First-principles data

an O vacancy with added N near the interface of amorphous SiO2 on amorphous InGaZnO4, 5.6 Å into the amorphous SiO2 from interface 1 by HSE06 (remark: one site in one model; not checked against measurements) → binding energy (positive if bound) relative to a free N atom (charge +1 before and after) 2.50 eV, binding energy (positive if bound) relative to a free N atom (charge 0 before and after) 5.02 eV